DFT results

Cd-doped SiGe (F-43m, 6.25% of Si sites substituted, 1.5×10²¹ cm⁻³) (periodically doped ordered alloy, neutral impurities, r2SCAN cell parameters from before doping, excluding SOC) was studied in TASK on r²SCAN geometries (remark: the same calculation in HSE06 missed its lab check), where its theoretical bandgap shift of the undoped host with the same number of holes and a uniform compensating background equals 0.070 eV, its Drude effective mass of the pure host with as many valence-band holes on a homogeneous negative background equals 0.367 mₑ and its unscreened plasma frequency ħω_p (undoped host, same hole density, compensating jellium) equals 3.32 eV.
Within TASK on r²SCAN geometries, Br-substituted CdTe (F-43m, 3.12% Br occupancy on the Te site, 4.5×10²⁰ cm⁻³) (non-SOC calculation, ordered array of charge-neutral dopants, undoped r2SCAN+rVV10 cell parameters) (remark: the same calculation in HSE06 missed its lab check) is found to have a theoretical band gap change of the undoped host at the same electron concentration in a jellium background of -0.032 eV.